Computed values

| compound | space group | method | elastic constant (C15) [GPa] |
|---|---|---|---|
| SrNiCr<sub>2</sub>O<sub>8</sub> | R-3 | r2SCAN+U | -1.2 |